Calculated properties

Crystal & Symmetry & System & Functional & Remark & Result \\
\hline
monoclinic LiFeSiO4 & Pc & neutral Va_O (site 2 of 4), 28-atom cell, chemical potentials of the pure elements & WC & doubtful: it includes the strain energy of another functional's geometry & ΔEf 4.92 eV \\
tetragonal Mg4AgIn5 & P4/mmm & - & PET-MAD-S 1.6 (machine-learned potential) & - & Voigt–Reuss–Hill shear modulus 15.30 GPa; Young's modulus (Voigt–Reuss–Hill average) 41.50 GPa; C11 76.74 GPa; C12 33.77 GPa; C13 34.69 GPa; C33 74.43 GPa \\
Mo2P3As & Cm & (010) surface, 9.4 Å film & hybrid DFT (HSE06) & - & density of states N(E) averaged over approximately EF ± 0.2 eV 0.438 states/eV per atom \\
monoclinic Pb3S2Te(010) surface & C2/c & slab thickness = 13.0 Å & hybrid DFT (HSE06) & - & calculated band-gap energy 1.46 eV \\